Computed values

r2SCAN+SOC predicts that Si substituting for Ge in wurtzite-stannite Cu2HgGeS4 [Pmn21] (1 in 4) has a calculated widest gap near the Fermi level of 0.473 eV and a calculated gap between filled and empty levels of 0.473 eV. Measurements on undoped Cu2HgGeS4 (high-temperature orthorhombic, Pmn21) find a band gap of 1.6 eV.
r2SCAN+rVV10 predicts that the (001) face of tetragonal NiCuTe [#129] (11.5 Å thick film) has a work function of 4.33 eV.
LDA predicts that a nanosheet of monoclinic TiMnS4 [#10] (2 monolayers) has a magnetic moment of 0.47 μB per atom.
vdW-DF-C09 gives neutral antisite gallium on the magnesium sublattice (Ga_Mg) in tetragonal MgPd2Ga [#123] (32 atoms per supercell, pure elements as reference) (remark: doubtful: it includes the strain energy of another functional's geometry) a formation energy of 0.38 eV.
WC gives a rhodium substitutional on copper (Rh_Cu) in L12 AuCu3 [#221] (x_Rh = 16.7%) a density of states within about 0.4 eV of the Fermi level of 0.441 states/eV per atom.
r2SCAN+D3(BJ) predicts that hexagonal TaNb2MoS8 [#187] (remark: doubtful: the run may have ended in a false, metastable or unconverged electronic or spin state) has a density of states within about 0.4 eV of the Fermi level of 0.520 states/eV per atom and a largest spin moment on one atom of 0.001 μB.
PET-OMAD-S (machine-learned potential) predicts that a neutral native scandium interstitial (Sc_i) in orthorhombic ScPtGe [#62] (24 atoms per supercell, pure elements as reference) (remark: doubtful: the cell, or its vacuum, may be too small for this result) has a formation energy of 1.97 eV.
LDA predicts that a bromine substitutional on sulfur (Br_S) in monoclinic Sr2SnO2S2 [#12] (site fraction 1/8) has a calculated widest gap near the Fermi level of 1.838 eV and a calculated gap between filled and empty levels of 0.000 eV.
r2SCAN+rVV10+SOC predicts that an antimony substitutional on lead (Sb_Pb) (site 1 of 3) in rhombohedral Pb5S2Te3 [#166] (site fraction 1/20) has a calculated gap between filled and empty levels of 0.000 eV.
PBEsol predicts that monoclinic In2HfSiO7 [#8] has an electron effective mass of 0.41 electron masses.
r2SCAN gives an indium substitutional on cadmium (In_Cd) (site 1 of 3) in monoclinic Cd5S3Se2 [#5] (site fraction 1/15) a lattice constant a of 13.42 Å, a lattice constant b of 6.003 Å, a lattice constant c of 9.485 Å, a mean distance from the doped site to its 4 nearest neighbours of 2.596 Å and a change in volume per atom of 1.218 %.
SevenNet-0 (machine-learned potential) gives a silver substitutional on calcium (Ag_Ca) in orthorhombic CaZnO2 [#62] (site fraction 1/8) a substitution energy of 6.13 eV.
GAM predicts that a neutral Ni-on-Ir antisite (8-fold site) in Ir2PtNiAl4 [P4mm] (32-atom cell) has a density of states within about 0.4 eV of the Fermi level of 0.341 states/eV per atom.
PBEsol+U gives the (001) face of scheelite-type ScVO4 [#88] (13.2 Å thick film) an electron affinity of 5.14 eV.
LDA predicts that the (111) face of cubic Cs2TcBr6 [#225] (12.1 Å thick film) has a work function of 5.23 eV.
SevenNet-l3i5 (machine-learned potential) gives a potassium substitutional on lanthanum (K_La) in cubic BaLaAl2O6 [#225] (site fraction 1/4) a substitution energy of 7.69 eV.
r2SCAN predicts that the (010) face of CuMoO4-III (9.7 Å thick film) (remark: not the ground state) has an ionization energy of 6.75 eV.
PBEsol gives the neutral selenium vacancy (V_Se) (next to 3 Cd and 1 Hg) in trigonal Cd5HgS3Se3 [#156] (48 atoms per supercell, pure elements as reference) a formation energy of 1.87 eV.
PBEsol+SOC gives a nanosheet of monoclinic MnPtSe4 [#12] (layer count 1) (remark: not the ground state) a magnetic moment of 0.50 μB per atom.
LDA gives the (110) face of cubic Mn2ZnGa [#225] (8.3 Å thick film) (remark: doubtful) a spin polarisation near the Fermi level of -36.51 %.
r2SCAN+D3(BJ) gives a sheet of SnTeS4 [Pmn21] (1 layer) (remark: doubtful) an electron effective mass of 0.44 electron masses.
r2SCAN+rVV10 gives Sn2TiTe2Se4 [C2/m] a density of states within about 0.4 eV of the Fermi level of 0.525 states/eV per atom.
LDA gives an antimony substitutional on selenium (Sb_Se) (site 1 of 6) in monoclinic Cd4GeSe6 [#9] (site fraction 1/24) (remark: doubtful) a net spin moment of the cell of 0.273 μB and a largest spin moment on one atom of 0.054 μB.
SevenNet-l3i5 (machine-learned potential) predicts that rhombohedral YNi2CuGa4 [#166] has an elastic constant C44 of 24.04 GPa, a Poisson's ratio (Hill average) of 0.407, a longitudinal speed of sound in a polycrystal of 4.335 km/s, a transverse speed of sound in a polycrystal of 1.720 km/s and an elastic Debye temperature of 232.5 K.
B1WC predicts that 1T-TiS2 has a calculated widest gap near the Fermi level of 0.622 eV and a calculated gap between filled and empty levels of 0.622 eV. As measured, it has a band gap of 0.2 eV (approximate, degenerate semiconductor).
optPBE-vdW gives trigonal Y3PtAuAgIn3 [#143] a density of states within about 0.4 eV of the Fermi level of 0.445 states/eV per atom.
HISS gives tetragonal MgLa2Rh4Si3 [#115] a density of states within about 0.4 eV of the Fermi level of 0.433 states/eV per atom.
r2SCAN+D3(BJ) predicts that a nanosheet of monoclinic MnTa2S6 [#12] (layer count 1) has a cleavage energy of 0.39 J/m².
r2SCAN gives the (11-20) face of rhombohedral La3ZnN [#167] (14.1 Å thick film) a work function of 2.18 eV.
r2SCAN gives a gallium substitutional on tin (Ga_Sn) (5-fold site) in orthorhombic Sr2Rh4Sn3Sb [#21] (site fraction 1/9) a substitution energy of 0.01 eV.
r2SCAN+D3(BJ) gives the (100) face of tetragonal GaAl2N3 [#119] (4.7 Å thick film) a surface energy of 2.68 J/m².
PBEsol gives monoclinic Pd3AsSe [#12] a bulk modulus of 97 GPa.